vacancy-compensated Mg-doped Pca2₁ Hf0.5Zr0.5O2, Mg on 3.12% of cation sites and vacancies on 1.56% of O sites, ε_biax = 0%, (111) film, one Zr16Hf15MgO63 SQS, monodomain, axes: 1 long, 3 along P (P = 0 in fluorite) by GGA-PBEsol (remark: not checked against measurements) => piezoelectric charge constant d33,f of a clamped film, perpendicular to the film plane -1.75 pm/V
GaN:Yb (25 cat%), layered hexagonal structure with the layers fixed flat, stress-free, Ga36Yb12N48 SQS supercell, one configuration by LDA (remark: not checked against measurements) => energy above the wurtzite phase 285.2 meV per formula unit
gas-phase reaction Si(CH3)3(OC(CH3)(CHC(CH3)(O))) → Si(CH2)(CH3)(OC(CH3)(CHC(CH3)(O))) + CH4 by CCSD(T)//PBE0-D3(BJ) (remark: not checked against measurements) => enthalpy change for the reaction at 298 K 137.1 kJ mol⁻¹
GeH(GeH3) → GeH + GeH3 (gas phase) by ωB97M-V//ωB97X-D3(BJ) (remark: not checked against measurements) => bond dissociation energy at 0 K 2.27 eV